## (31-44) twinning boundary in Zr (hcp)
PBEsol + Landauer transport results
remark: the same calculation in r2SCAN missed its lab check; a lower structure may exist; may depend on the cell's size
specific resistance: 2.79 fΩ m²
mean electron reflection probability: 60.5 %
Landauer conductance per area: 0.2165 ×10¹⁵ S/m²

## Chevrel phase InMo$_{6}$Se$_{8}$
r2SCAN meta-GGA results
lattice constant a (hexagonal axes): 9.663 Å
lattice constant c (hexagonal axes): 12.066 Å

## gas-phase dissociative ionization e⁻ + NsBu2 → CH3CH2CH(CH3)NC(CH3)CH2CH3 + H⁺ + 2 e⁻, parent molecule: di-sec-butylaminyl radical
ωB97M-V//ωB97X-D3(BJ) results
remark: not checked against measurements
thermochemical threshold energy at 0 K: 14.66 eV

## aqueous cleavage of the Si-O bond of Si(C3H7)(OH)2-OSiH3 (a cluster model of a low-k film or a silane's monolayer) by HF with H3O⁺, 3 more waters included explicitly, 1 mol dm⁻³ etchant with its components already associated, proceeds associatively
ωB97M-V/C-PCM//B3LYP-D4 results
remark: this method missed its lab check; in ωB97M-V/SMD it lies below a neighboring minimum, so is no barrier from that side
Gibbs energy of the third transition state relative to the separated reactants (Si-O breaks, 25 °C): 46.9 kJ/mol

## Al3Sc [Pm-3m], Si on Sc's site
DFT (PBEsol) results
remark: not checked against measurements
formation energy relative to that of Si's most stable site (extreme Al-rich limit, where a native defect costs no energy): 0.30 eV
formation energy relative to that of Si's most stable site (extreme Sc-rich limit, where a native defect costs no energy): 3.68 eV
formation energy relative to that of Si's most stable site (chemical potentials midway between their two extremes): 1.99 eV

## aqueous cleavage of the Ge-H bond of GeH(GeH3)2-H (a cluster model of germanium) by water (helped by F⁻), direct mechanism with no adduct intermediate, 3 additional explicit waters, etchant concentration 1 mol/L
ωB97M-V/C-PCM//B3LYP-D4 results
remark: this method missed its lab check; ωB97M-V's barriers for Ge and SiGe are far above those from measured etch rates
Gibbs energy barrier at 25 °C (largest rise from the reactants or any minimum reached first): 157.0 kJ/mol
log10 of the Eyring rate per bond in s⁻¹ (25 °C, 1 mol/L of etchant): -14.7

## amorphous Si$_{3}$N$_{4}$ surface with 4.3 NH$_{2}$ nm⁻² and 4.3 NH nm⁻², reaction Mo(CO)6 → Mo(CO)5* + CO at a full inhibitor layer of butyltrihydroxysilane (bound by Si(nBu)(OH)3 + NH2* → SiC4H11O3* + NH3; 3.4 per nm²), less one molecule per cell,, 1.16 nm² supercell, gas pressure 10 Pa
transition-state theory on r2SCAN+rVV10 results
remark: not checked against measurements; from a constrained structure, not a true saddle; its edge-sharing tetrahedra may be unusually reactive; one patch of a glass that a learned potential made; the reference layer relaxed to a lower form; the slab has a lower form; with estimated vibrations
log10 of the prefactor of the reaction from the adsorbed state in s⁻¹ (250 °C): 12.2
log10 of the rate constant of the reaction from the adsorbed state in s⁻¹ (250 °C): -2.9

## isolated slab with 6 metal-atom layers built from bulk P21/c HfO$_{2}$ in the (100) orientation, F substituted for O at 2 F per O, 1 O replaced per 27 Å² on each face
r2SCAN+rVV10 results
remark: not checked against measurements
mean bond length of O bound to 4 cations (at the surface): 2.20 Å
mean Bader charge of O bound to 4 cations (at the surface): -1.36 e

## amorphous InGaZnO$_{4}$ with a low mass density of 4.75 g cm⁻³, O atom (neighbours Ga at 1.92 Å (which has 4 O), In at 2.16 Å (5 O), In at 2.26 Å (5 O), In at 2.49 Å (5 O); 2.73 Å from the defect) at an O vacancy holding one H (charge +1; as H on metal; the missing O was bonded to 2 In, 1 Ga and 1 Zn; nearest metals Ga at 2.0 Å, In at 2.0 Å, In at 2.5 Å, Zn at 2.8 Å and Zn at 3.5 Å)
HSE06 ΔSCF on r2SCAN geometries results
remark: not checked against measurements; a learned potential made the glass; without the cell's charged background, about 0.2 eV higher per unit of positive charge
core-level O 1s binding-energy shift (relative to its element's mean in the defect-free film): 0.79 eV

## Si [Fd-3m], cleavage along the (100) plane, cleaved between atomic layers spaced 1.36 Å apart
PBEsol on rescaled r2SCAN geometries results
remark: not checked against measurements; may be of another magnetic state
relaxed work of separation (both faces together, in the 1×1 cell): 4.37 J/m²
rigid work of separation (both faces together, unrelaxed): 4.59 J/m²
peak traction (in rigid separation, estimated at r2SCAN's peak opening): 30.4 GPa

## hydroxylated (-111) surface of monoclinic ZrO$_{2}$ with 4.5 bridging OH groups per nm², band of the O-H stretch of OH bonded to two Zr (4 modes per cell) at the reacting site before the step O-H* + MoO2Cl2 → O-MoO2Cl* + HCl, lateral cell size 1.3 nm²
rev-vdW-DF2 results
remark: not checked against measurements
infrared intensity (per cell, field normal to the surface): 30 km/mol

## gaseous ReOBr, name: bromooxorhenium
r2SCAN-D4//ωB97X-D3(BJ) results
remark: the singlet is spin-contaminated, so the true gap is probably about twice this
electronic energy of the singlet relative to the triplet: 0.25 eV

## surface reaction CH$_{2}$C(O)O_ads → CHC(O)O_ads + H_ads on single-crystal Rh(111)
optB88-vdW//rev-vdW-DF2 results
remark: not checked against measurements
reaction energy (each species adsorbed separately): 0.34 eV

## gaseous HfH2Cl, name: chlorodihydridohafnium
ωB97M-V//ωB97X-D3(BJ) results
change in the cation's energy on relaxing from the neutral's geometry: -0.53 eV

## OH-terminated amorphous SiO$_{2}$ (4.1 OH nm⁻²), reaction O-H* + MoF6 → O-MoF5* + HF at a full inhibitor layer of ethanol (bound by EtOH + OH* → C2H5O* + H2O; 3.4 per nm²), 1.45 nm² supercell, gas pressure 10 Pa
transition-state theory on optB88-vdW//r2SCAN+rVV10 results
remark: not checked against measurements; one patch of a glass that a learned potential made; the slab has a lower form; with estimated vibrations
log10 of the net rate per site in s⁻¹, ignoring competing reactions (250 °C): -11.3
log10 of the net rate per site in s⁻¹, ignoring competing reactions (400 °C): -8.8
log10 of the net rate per site in s⁻¹, ignoring competing reactions (550 °C): -7.2

## anatase TiO2 with 2 Sb for Ti and 2 N for O in 8 formula units, lowest arrangement found, stress-free, space group Pmm2
DD-PBE0 on r2SCAN+rVV10 geometries results
remark: not checked against measurements
calculated band gap: 2.8 eV

## OH⁻-induced rupture of the Ge–Ge bond in the model germanium cluster GeH$_{2}$(GeH$_{3}$)-GeH$_{3}$ in water with N(CH$_{3}$)$_{4}$⁺ present, direct reaction with 1 M pre-associated etchant without forming an adduct, 3 extra explicit solvent waters
r2SCAN-D4/SMD//B3LYP-D4 results
remark: this method missed its lab check; the change with temperature is unreliable; ωB97M-V's barriers for Ge and SiGe are far above those from measured etch rates
log10 of the Eyring rate per bond in s⁻¹ (80 °C, 1 mol/L of preassociated etchant): -2.6

## clean (0001) surface of ruthenium, surface Ru atom (bonded to 9 Ru, and to N of the adsorbate; 0.1 Å above the adsorbate-free surface's top heavy atom; one of 2 alike) beside intact adsorbed NH2, adsorption density 0.99 nm⁻²
r2SCAN+rVV10 results
shortest bond length Ru-Ru: 2.61 Å
longest bond length Ru-Ru: 2.73 Å
bond length Ru-N (to the adsorbate): 2.11 Å

## reaction 1/2 [RhCl(PF3)2]2(g) + SiHCl3(g) + 3/2 H2(g) → RhSi(s) + 2 PF3(g) + 4 HCl(g)
ωB97M-V with measured sublimation enthalpies and rev-vdW-DF2's formation energy of the solid results
remark: this method missed its lab check
reaction enthalpy at 298 K: 1.26 eV

## a free-standing (101) film of 12 cation layers cut from polar orthorhombic (Pca21) Hf0.5Zr0.5O2, polar axis c, Hf and Zr in alternate planes, with 1 × (F⁻ added on the positive face and O replaced by F on the negative face) per 37 Å² cell
r2SCAN+rVV10 results
remark: not checked against measurements; the k-mesh can miss a band edge
electron affinity (from the bulk band edge, polarization's positive face): 2.51 eV
electron affinity (from the bulk band edge, polarization's negative face): 2.80 eV

## Ta/1H-MoS$_{2}$ monolayer with one upper-face S monovacancy (one Ta atom, no substrate)
r2SCAN+rVV10 results
remark: this method missed its lab check; a lower state that displaces an atom of the sheet isn't counted
binding energy (at its deepest site, against the free atom, positive if bound): 6.29 eV
energy relative to bulk Ta (at its deepest site): 2.01 eV
energy relative to an adatom on the pristine sheet (at its deepest site): -3.17 eV

## ZB GaAs, Fe$_\text{i}$ defect, defect conc. 1E20/cm³, zero charge, 2 unpaired e⁻
r2SCAN + T-matrix and Boltzmann transport results
remark: this method missed its lab check; leaves out scattering by the defect's spin or reorientation
lattice thermal conductivity at 300 K (free paths limited by boundaries to 20 nm): 5.75 W/(m K)
lattice thermal conductivity at 300 K (free paths limited by boundaries to 100 nm): 11.3 W/(m K)
lattice thermal conductivity at 300 K (free paths limited by boundaries to 1000 nm): 19.5 W/(m K)

## sinoite (Si$_{2}$N$_{2}$O), Sn$_\text{i}$ defect, lowest-energy structure on the migration pathway
DFT (PBEsol) results
remark: not checked against measurements
lowest principal value of the elastic dipole (positive if it expands the crystal) (charge +2, Fermi level at the valence band top): 0.3 eV
middle principal value of the elastic dipole (positive if it expands the crystal) (charge +2, Fermi level at the valence band top): 1.7 eV
highest principal value of the elastic dipole (positive if it expands the crystal) (charge +2, Fermi level at the valence band top): 8.7 eV

## F-covered amorphous Al$_{2}$O$_{3}$ (7.2 F atoms/nm²), ligand transfer F* + HCl → Cl* + HF, which hands Cl to a top Al atom (originally bonded to 2 O and 2 F), lateral cell area of 1.11 nm²
transition-state theory on ωB97M-V//r2SCAN+rVV10 results
remark: r2SCAN+rVV10 missed its lab check on barriers; a lower path may exist; one patch of a glass that a learned potential made; the barrier may be largely the molecule's release from another site; the products lie above the transition state; the surface is metastable, as it has a lower form
log10 of the rate of crossing the barrier in s⁻¹ (from the gas at 1 Torr, per free site, 150 °C): -0.9
log10 of the rate of crossing the barrier in s⁻¹ (from the gas at 1 Torr, per free site, 250 °C): -0.3
log10 of the rate of crossing the barrier in s⁻¹ (from the gas at 1 Torr, per free site, 350 °C): 0.2
log10 of the rate constant of crossing the barrier in s⁻¹ (from the adsorbed state, 150 °C): 2.7
log10 of the rate constant of crossing the barrier in s⁻¹ (from the adsorbed state, 250 °C): 4.5
log10 of the rate constant of crossing the barrier in s⁻¹ (from the adsorbed state, 350 °C): 5.8